[r2SCAN meta-GGA] tetragonal Ca₄Ag₃AuPb₈ (I4̄2m, #121): density = 9.149 g/cm³, mean distance to the nearest neighbour = 3.108 Å, lattice constant a = 6.636 Å, lattice constant c = 19.27 Å, mean distance from Ag to its 12 nearest neighbours = 3.172 Å, mean distance from Au to its 12 nearest neighbours = 3.161 Å
[r2SCAN meta-GGA] rhombohedral Lu₄ZrTi₃O₁₄ (R3̄m, #166): density = 7.418 g/cm³, mean distance to the nearest neighbour = 2.023 Å, lattice constant a = 7.150 Å, lattice constant c = 17.58 Å, mean distance from Ti to its 6 nearest neighbours = 1.953 Å, mean distance from Zr to its 6 nearest neighbours = 2.079 Å
[rev-vdW-DF2] triclinic ZrSn₃Se₆Te₂ (P1, #1) (remark: doubtful: the cells may differ in a second way, such as a distortion that only some of them made, so their differences needn't come from the stated change): density = 6.007 g/cm³, mean distance from Zr to its 6 nearest neighbours = 2.798 Å
[GGA-PBEsol] monoclinic ordered Zn₀.₆₂₅Cd₀.₃₇₅S (Cm, #8): density = 4.508 g/cm³, mean distance to the nearest neighbour = 2.356 Å, lattice constant a = 26.52 Å, lattice constant b = 3.890 Å, lattice constant c = 6.797 Å, β of the conventional cell = 104.7 °
[r2SCAN meta-GGA] monoclinic Ir₂Pt₂Ni₃ (C2/m, #12): density = 17.03 g/cm³, mean distance to the nearest neighbour = 2.557 Å, mean distance from Ni to its 12 nearest neighbours = 2.644 Å
[GGA-PBEsol] orthorhombic Ni₃Fe₅ (Cmmm, #65): density = 8.714 g/cm³, mean distance to the nearest neighbour = 2.463 Å, lattice constant a = 6.958 Å, lattice constant b = 7.149 Å, lattice constant c = 3.489 Å, mean distance from Fe to its 12 nearest neighbours = 2.487 Å
[r2SCAN meta-GGA] orthorhombic BaSrLa₂V₂O₈ (Amm2, #38): density = 6.272 g/cm³, mean distance to the nearest neighbour = 2.140 Å, lattice constant a = 5.516 Å, lattice constant b = 5.497 Å, lattice constant c = 12.79 Å, mean distance from Sr to its 9 nearest neighbours = 2.684 Å
[r2SCAN meta-GGA] monoclinic V₄Cr₄Mo (Cm, #8): density = 7.455 g/cm³, mean distance to the nearest neighbour = 2.483 Å, lattice constant a = 8.928 Å, lattice constant b = 4.095 Å, lattice constant c = 7.610 Å, β of the conventional cell = 125.6 °
[GGA-PBEsol] monoclinic Mn₆Fe₆Co₂Ni (Cm, #8): density = 9.232 g/cm³, mean distance to the nearest neighbour = 2.378 Å, lattice constant a = 4.198 Å, lattice constant b = 7.267 Å, lattice constant c = 10.02 Å, β of the conventional cell = 98.09 °
[GGA-PBEsol] monoclinic ordered Mg₀.₆₂₅Zn₀.₃₇₅O (Pm, #6): density = 3.896 g/cm³, mean distance to the nearest neighbour = 1.970 Å, lattice constant a = 5.591 Å, lattice constant b = 3.253 Å, lattice constant c = 10.61 Å, β of the conventional cell = 99.98 °
[r2SCAN meta-GGA] monoclinic V₃SeS₃ (Cm, #8): density = 4.530 g/cm³, mean distance to the nearest neighbour = 2.416 Å, lattice constant a = 12.99 Å, lattice constant b = 3.405 Å, lattice constant c = 6.144 Å, β of the conventional cell = 117.8 °
[HSE06 hybrid DFT] orthorhombic YAlO₃: density = 5.374 g/cm³, mean distance to the nearest neighbour = 1.970 Å, lattice constant a = 5.328 Å, lattice constant b = 7.360 Å, lattice constant c = 5.166 Å, mean distance from Al to its 6 nearest neighbours = 1.908 Å; vs observed: density 5.35 g/cm³ (orthorhombic, single crystal, undoped), a = 3.68 Å (perovskite, cubic or pseudocubic cell, on the paper's own axes)